## bare Mo(110) slab, surface Mo atom (bonded to H and 10 Mo; level with the adsorbate-free surface's top heavy atom; one of 2 alike) beside reacted PhSH (split into C6H5S (on Mo) and H (on Mo)), coverage 0.89 × 10¹⁴ cm⁻²
r²SCAN+rVV10 results
remark: other products may be lower
bond length Mo-H: 2.01 Å
shortest bond length Mo-Mo: 2.65 Å
longest bond length Mo-Mo: 3.15 Å